Calculated properties

r2SCAN meta-GGA run on Co3AlO6 [No. 146] finished: magnetic moment = 0.00 μB per atom